With DFT-LDA, we obtain for TiCoSi in P4/nmm (at 5 GPa) an electronic density of states near the Fermi level (within about 0.2 eV) of 0.805 states/eV per atom.
Calculations on LaCoP in I41md (on the lattice of LaRhP) with optB88-vdW yield an electronic density of states near the Fermi level (within about 0.2 eV) of 1.032 states/eV per atom, a spin polarization near the Fermi level of -28.61 % and a maximum site-projected spin moment of 0.434 μB.
With PBEsol0, we obtain for CaSn₂Te₃ in Immm (in the unit cell of CaPb₂Te₃) a calculated direct gap E_g,dir of 1.598 eV.
Calculations on CdHg4Zn3S8 in R3m with PET-OMat-S (machine-learned potential) yield a ΔH_f of -0.42 eV per atom.
With r2SCAN+rVV10, we obtain for AuSeCl in P-1 a conduction-band effective mass of 0.29 mₑ.
Calculations on LaPd2Si in R-3m (on the lattice of LaPd2Ga) with HSE06 hybrid DFT yield a softest optical mode frequency at q = 0 (negative if unstable) of 76.19 cm-1.
Calculations on ZrZn₅ in Cmmm with r2SCAN meta-GGA yield a softest optical mode frequency at q = 0 (negative if unstable) of 85.97 cm-1.
Calculations on TiAu2Zn in P4/mmm (on the lattice of ScAu2Zn) with LDA+SOC yield an electronic density of states near the Fermi level (within about 0.2 eV) of 0.854 states/eV per atom, a maximum site-projected spin moment of 0.514 μB and a largest absolute orbital contribution to an atom's magnetic moment of 0.042 μB.
With DFT (PBEsol), we obtain for KNa₂VO₄ in I-42m a static relative permittivity of 7.8.
Calculations on Nb₃W₂Mo₂ in R-3m with WC yield an electronic density of states near the Fermi level (within about 0.2 eV) of 0.537 states/eV per atom.
With DFT (PBEsol), we obtain for YGeTe in P4/nmm a bulk resistivity × MFP, basal plane of 11.40 10⁻¹⁶ Ω m², a ρλ along the c-axis of 24.12 10⁻¹⁶ Ω m², a Poisson's ratio from the Hill-averaged bulk and shear moduli of 0.244, a v_L (polycrystal) of 4.289 km s⁻¹, a S-wave velocity of the polycrystalline material of 2.497 km s⁻¹ and an elastic-constant Debye temperature T_D of 284.9 K.
Calculations on rock-salt InTe with DFT (PBEsol) yield a bulk modulus B of 49 GPa. Experiment gives it a bulk modulus of 69.7 GPa (6-coordinate).
With optB88-vdW, we obtain for HfTa2Ru3 in P4/mmm (remark: doubtful: it includes the strain energy of another functional's geometry) a ΔH_f of -0.48 eV per atom.
With HSE06 hybrid DFT, we obtain for TeSeO₄ in C222₁ a calculated E_gap of 4.05 eV.
With M11-L, we obtain for Ga₃Al₂BAs₆ in P3m1 ((0001)-plane biaxial strain: +1.6%) a calculated E_gap of 0.32 eV.
Calculations on ZnAgIn₂Al₆ in Amm2 with HSEsol yield an atomic volume of 19.2 Å³ per atom.
Calculations on RbAlAsH in P3m1 with DFT (PBEsol) yield a ΔH_f of -0.45 eV per atom.
With HSE06 hybrid DFT, we obtain for BaTiS₃ in R-3c a density of 4.235 g cm⁻³, a mean NN distance of 2.560 angstrom, a unit cell dimension a of 6.816 angstrom, a c-axis length of 16.45 angstrom and an average distance from Ti to its 6 nearest neighbors of 2.411 angstrom.
With HSE06 hybrid DFT, we obtain for Ru₂O₃ in Immm an atomic volume of 10.9 Å³ per atom.
With r2SCAN+D3(BJ)-ATM, we obtain for V₂AlC MAX phase in P6₃/mmc an atomic volume of 11.7 Å³ per atom.
With r2SCAN meta-GGA, we obtain for Mg₂CdZnO₄ in R3m a ΔH_f of -2.14 eV per atom.
With SCAN, we obtain for KNa₂TlBr₂Cl₂ in P2/m (remark: doubtful) a directionally averaged hole effective mass (harmonic mean) of 1.278 mₑ.
Calculations on NaPbIrH₆ in P3m1 with r2SCAN meta-GGA yield an atomic volume of 11.8 Å³ per atom.
With G0W0+BSE, we obtain for Be₃HgS₂Se₂ in Fmm2 an index of refraction at 589 nm (excitons included) of 2.649.
Calculations on V₂CP₂ in C2/m with r2SCAN+D3(BJ) yield a ΔH_f of -0.55 eV per atom.
Calculations on ScZrSi2Sb2 in P4mm with r2SCAN meta-GGA yield an atomic volume of 20.5 Å³ per atom.
With vdW-DF-cx, we obtain for Ta₂Rh₂In in I4/mmm a calculated E_gap of 0.00 eV.
With TM, we obtain for alpha-Sr2VO4 in I4/mmm a ΔH_f of -2.90 eV per atom.
Calculations on Ba₂LaRuO₆ in R-3 (uniaxial strain ε = +1% along [0001]) with B1WC (remark: not the ground state) yield a magnetization M of 0.30 μB/atom.
Calculations on Ti₂SnSe₆ in P-3m1 (in the unit cell of Hf₂SnSe₆) with DFT (PBEsol) yield a calculated E_gap of 0.00 eV.
With DFT-LDA, we obtain for Y₂PtCd in Fm-3m (remark: without LO-TO splitting) a maximum zone-center phonon frequency (no LO-TO splitting) of 166 cm-1.
Calculations on In2Ga2PSbAsN in Pm with PET-OMat-S (machine-learned potential) yield an atomic volume of 23.5 Å³ per atom.